First-principles data

InBiS2 (R-3m), (0001) in-plane biaxial strain of +2.4% | WC | density of states within about 0.2 eV of the Fermi energy 0.154 states/eV per atom | mean Fermi velocity ⟨vF⟩ 10.46 10⁵ m/s | elastic strain energy 10.01 meV atom⁻¹ | mean in-plane stress (negative in compression) 2.461 GPa
Ba3Ga4Sn2 (C2/m) | GGA-PBEsol | density of states within about 0.2 eV of the Fermi energy 0.444 states/eV per atom
Ir2Cu3Al3 (P3m1), (0001) in-plane biaxial strain of +1% | r²SCAN | density of states within about 0.2 eV of the Fermi energy 0.290 states/eV per atom
Ba2IrO4 (I4/mmm), (001) in-plane biaxial strain of +1% | HISS+SOC | density of states within about 0.2 eV of the Fermi energy 0.190 states/eV per atom | elastic strain energy 2.939 meV atom⁻¹ | mean in-plane stress (negative in compression) 2.983 GPa
TiZrVTe6 (Cm) | MS-PBEl | density of states within about 0.2 eV of the Fermi energy 0.313 states/eV per atom | spin polarization near the Fermi level 30.21 % | largest local spin magnetic moment μ_spin 1.771 Bohr magnetons
Sc2InSe (P63/mmc) | DFT-LDA | density of states within about 0.2 eV of the Fermi energy 0.572 states/eV per atom
CdGa3 (Cmmm) | r²SCAN (remark: doubtful: it relaxed to a cell whose proportions differ from the given one's by over 8%) | density of states within about 0.2 eV of the Fermi energy 0.343 states/eV per atom | mean Fermi velocity ⟨vF⟩ 12.06 10⁵ m/s
Mo2TiSe3Te3 (P3m1) | r2SCAN+rVV10 | density of states within about 0.2 eV of the Fermi energy 0.486 states/eV per atom
LuFe2O4 (R-3m) | r²SCAN | density of states within about 0.2 eV of the Fermi energy 0.395 states/eV per atom | spin polarization near the Fermi level -100 % | largest local spin magnetic moment μ_spin 3.909 Bohr magnetons
Rb2NbBr2I4 (C2/m), uniaxially strained by +1.5% along [100] | vdW-DF3-opt1 | density of states within about 0.2 eV of the Fermi energy 1.107 states/eV per atom
CuSnSb2 (I-42d), (001) in-plane biaxial strain of -1.5% | HSE | density of states within about 0.2 eV of the Fermi energy 0.440 states/eV per atom
TaCrGe (P-62m) | MS-B86bl | density of states within about 0.2 eV of the Fermi energy 0.639 states/eV per atom
TaPt2S2Se4 (P3m1), lattice fixed to that of TaSn2S2Se4 | HSE | density of states within about 0.2 eV of the Fermi energy 0.191 states/eV per atom
Ba2SrScO6 (Fm-3m), at 4 GPa | WC | density of states within about 0.2 eV of the Fermi energy 1.473 states/eV per atom
NiCu (Pm-3m), lattice fixed to that of IrCu | HSEsol | density of states within about 0.2 eV of the Fermi energy 0.637 states/eV per atom | spin polarization near the Fermi level -62.17 % | largest local spin magnetic moment μ_spin 0.927 Bohr magnetons
Sc5Co4Si (P4/mmm) | mBEEF | density of states within about 0.2 eV of the Fermi energy 0.324 states/eV per atom | largest local spin magnetic moment μ_spin 1.221 Bohr magnetons